We ran r2SCAN meta-GGA on Ga$_2$NiLa$_6$ (space group P-62m) and found that its width of hyperbolic range is 0.00 eV and its mean interband ε2 from 800 to 2500 nm is 62.
When ZrPd8 (space group I4/mmm) is calculated with r2SCAN meta-GGA, the width of hyperbolic range is 0.00 eV and the mean interband ε2 from 800 to 2500 nm is 40.
We ran r2SCAN meta-GGA on Au$_6$AgCa$_3$Ge$_4$ (space group Imm2) and found that its width of hyperbolic range is 0.00 eV and its mean interband ε2 from 800 to 2500 nm is 32.
We ran r2SCAN meta-GGA on Ga$_4$PdNiMg$_2$ (space group Amm2) and found that its width of hyperbolic range is 0.00 eV and its mean interband ε2 from 800 to 2500 nm is 38.
When ScCa$_4$Te$_5$ (space group I4/mmm) is calculated with r2SCAN+rVV10, the width of hyperbolic range is 0.33 eV and the mean interband ε2 from 800 to 2500 nm is 3.9.
We ran r2SCAN meta-GGA on AlNi$_3$YB (space group P6/mmm) and found that its width of hyperbolic range is 0.00 eV and its mean interband ε2 from 800 to 2500 nm is 24.
We ran r2SCAN meta-GGA on MoTa$_2$Ti$_6$ (space group P-3) and found that its width of hyperbolic range is 0.00 eV and its mean interband ε2 from 800 to 2500 nm is 55.
When RhNi$_3$Y$_2$Si$_4$ (space group P-4m2) is calculated with r2SCAN meta-GGA, the width of hyperbolic range is 0.00 eV and the mean interband ε2 from 800 to 2500 nm is 26.